With MACE-MPA-0 (machine-learned potential), we obtain for an antimony substitutional on tin in cubic CaLaAuSn in F-43m (1/8 substitution) a ΔE_sub of -0.59 eV.